formula & symmetry & case & functional & remark & result \\
\hline
CaTbAlTe$_{4}$ & Pnma, orthorhombic & (121) surface & r²SCAN+rVV10 & - & surface energy per unit area 0.54 J/m^2 \\
YbNiRhAs$_{2}$ & P4/nmm, tetragonal & (112) surface & RPBE & on (112), nearest to Ni and Rh & RPBE activation energy for CO$_{2}$ dissociation from the gas phase 0.71 eV; RPBE activation energy for CO$_{2}$* dissociation 1.14 eV; CO$_{2}$ dissociation TS energy (RPBE) 0.71 eV; RPBE energy of CO$_{2}$ fragments coadsorbed on neighboring sites 0.16 eV \\
Zr4As2O13 & C2 & neutral O vacancy & r²SCAN with the RPA's correction & - & RPA-corrected oxygen vacancy formation energy 2.05 eV \\
Cd$_{3}$Sn$_{2}$TeI$_{4}$Br$_{4}$ & P3m1, trigonal & - & r²SCAN+rVV10 & - & calculated energy band gap 0.44 eV \\
Ba$_{3}$Ge$_{4}$Te & I4/mcm, tetragonal & - & HSEsol & - & calculated min. direct gap 0.84 eV; calculated band gap in the presence of spin-orbit coupling 0.84 eV; D$_{calc}$ 5.32 g cm⁻³; formation energy with respect to competing phases 32 meV atom⁻¹ \\
Rh4AuSb12 & Im-3 & (301) surface & r2SCAN & - & surface energy per unit area 0.74 J/m^2 \\
Mn$_{2}$SnO$_{6}$ & P$\bar{3}$1m, trigonal & start: r²SCAN & spin-polarised G0W0 from r²SCAN & - & energy separation from the CBM up to the lowest empty d state in one-shot GW on r2SCAN 0.00 eV \\
Ba$_{2}$SrH$_{6}$ & P$\bar{6}$2m, hexagonal & - & r2SCAN & - & shear modulus G 25 GPa; elastic modulus (E) 61 GPa \\
RbGa$_{3}$O$_{5}$ & Pna2$_{1}$, orthorhombic & (100) surface & r2SCAN & - & VBM depth below vacuum 5.51 eV \\
Rh3Ir5 & P4/mmm & - & r2SCAN & - & bulk elastic modulus 341 GPa \\
Zr$_{5}$In$_{4}$ & I4/mmm, tetragonal & ISPIN = 1 & r2SCAN & - & D$_{calc}$ 7.43 g cm⁻³; cohesive energy per atom 4.46 eV per atom; N(E$_{F}$) 0.762 per eV per atom \\
CaCuP & P6$_{3}$/mmc, hexagonal & - & r²SCANh & - & magnetization M 0.00 μ_B/atom \\
BaPd & P6$_{3}$/mmc, hexagonal & compare: structure & RPBE & - & V$_{0}$ (RPBE) 41.12 Å3/atom; RPBE formation energy -0.522 eV per atom \\
Ca$_{9}$W$_{2}$O$_{9}$ & P4/nmm, tetragonal & - & r2SCAN & - & formation energy from the elements -2.84 eV per atom \\
Hf$_{2}$N$_{2}$Te & C2/c, monoclinic & - & HSE06 & - & calculated min. direct gap 2.18 eV; calculated band gap in the presence of spin-orbit coupling 1.98 eV; D$_{calc}$ 9.10 g cm⁻³; formation energy with respect to competing phases -43 meV atom⁻¹ \\
NaLi$_{3}$TiTeSe$_{3}$ & Pnma, orthorhombic & - & evGW0 from r²SCAN & - & lowest direct quasiparticle bandgap at the evGW₀ level 3.90 eV \\